{"compound": "adsorbate-free W2N(001) (tetragonal, β-Mo2N prototype)", "system": "ordered monolayer of the amine C18H39N (R-NH2 → RNH2*, R = octadecyl)", "method": "BEEF-vdW on rev-vdW-DF2 geometries", "remark": "this kind of calculation missed its lab check", "surface density that minimises the energy per molecule, of the two values 3.64 and 5.46 [molecules/nm²]": 3.64}